Calculated properties

We ran PET-MAD-S 1.6 (machine-learned potential) on Mg2Sc2Ta in I4/mmm and found that its elastic stiffness constant C11 is 129.4 GPa, its elastic stiffness constant C12 is 3.00 GPa, its elastic stiffness constant C13 is 39.42 GPa, its elastic stiffness constant C33 is 85.07 GPa and its elastic stiffness constant C44 is 46.49 GPa.